First-principles data

AlNi2Y2 (space group Immm)
functional: r2SCAN
density of states within about 0.2 eV of the Fermi level: 0.657 states/eV per atom

RbIrSe2 (space group R-3m)
functional: WC
computed band gap: 0.8 eV

NiReB2 (space group Amm2)
functional: HSEsol
bulk modulus: 353 GPa

HfSnSiGeO7 (space group P1), [001] axis strained uniaxially by -1.2%
functional: PET-OMAD-S (machine-learned potential)
energy relative to the unstrained cell: 0.534 meV/atom
uniaxial stress, positive in tension: -1.102 GPa